DFT results

## Hf interface diffusion at the Rh(111) ∥ α-quartz SiO2(0001) CSL interface (O-terminated), lattices matched 13:4 by surface cells, in-plane rotation 13.9°, SiO2 lattice strained to fit by -1.5% and -1.5%
DFT-r2SCAN results
remark: this method missed its lab check; an idealized interface
energy of the substitutional Hf above the most stable state of Hf there: 0.00 eV